MACE-MPA-0 (machine-learned potential) run on orthorhombic CaMgMn4O10 in Amm2, No. 38 (remark: not the ground state; without LO-TO splitting) finished: ω_max(Γ) = 734 cm-1
AM05 run on monoclinic SnSi4O9 in C2, No. 5, P = 1.5 GPa finished: calculated min. direct gap = 3.520 eV
optPBE-vdW run on trigonal Mg2Ga2O2Se3 in P-3m1, No. 164 finished: lowest q = 0 optical phonon frequency ν_opt (minus sign if imaginary) = 30.14 cm-1
MACE-MPA-0 (machine-learned potential) run on tetragonal V5MoRu4 in P4/mmm, No. 123 finished: average volume per atom = 13.8 A^3/atom
DFT-PBEsol run on Mg2CdTe3 in I4/mmm finished: formation energy = -0.63 eV per atom
DFT (LDA) run on tetragonal Ba2Au4Zn3Ga in P-4m2, No. 115, biaxial ε_∥ = +4.5%, (001) plane finished: calculated band gap = 0.00 eV
EAM (force field) run on monoclinic PdPt4 in C2/m, No. 12, -1% uniaxial deformation along [010] finished: energy relative to the unstrained structure = 0.963 meV/atom, σ_uniaxial (tensile > 0) = -2.072 GPa
hybrid DFT (HSE06) run on hexagonal RbBeP in P6_3/mmc, No. 194 finished: calculated min. direct gap = 1.686 eV
DFT-PBEsol run on triclinic CuPS3 in P-1, No. 2 finished: formation energy = -0.11 eV per atom
rev-vdW-DF2 run on trigonal Hf3NbSe7Te in P3m1, No. 156 finished: average volume per atom = 24.6 A^3/atom
DFT (LDA) run on orthorhombic MoCoNi2Si5 in Imm2, No. 44 (remark: doubtful: it includes the strain energy of another functional's geometry) finished: formation energy = -0.40 eV per atom
DFT-PBEsol run on monoclinic CuZnS2O8 in C2/m, No. 12, (001) biaxial strain, ε_∥ = +2.25%, ε_⊥ = 0 finished: density of electronic states g(E) within roughly 0.4 eV on either side of the Fermi level = 0.196 states/eV per atom, spin polarisation near the Fermi level = -63.82 %, highest spin magnetic moment among all atomic sites = 0.630 μB, energy relative to the unstrained structure = 6.468 meV/atom, direction-averaged in-plane stress σ_ip (positive for tension) = 3.924 GPa
MS-B86bl run on trigonal V2Pt3S5Se5 in P3m1, No. 156 finished: calculated band gap = 0.00 eV
SOGGA run on hexagonal CeNi3B2 in P6/mmm, No. 191 finished: average volume per atom = 11.0 A^3/atom
WC run on tetragonal AlBN2 in P-4m2, No. 115 finished: CBM effective mass = 0.41 m_0
DFT (r2SCAN) run on CuCl2, sheet, +2.4% uniaxial strain in its plane, at right angles to a shortest lattice vector (remark: doubtful: the run may have ended in a false, metastable or unconverged electronic or spin state) finished: electron work function = 6.72 eV